{"formula": "Zr₅Al₃C", "sg": "P6₃/mcm, hexagonal", "case": "(0001) surface plane, Zr₂C termination above Zr₃Al₃", "xc": "r2SCAN", "work function [eV]": 2.95}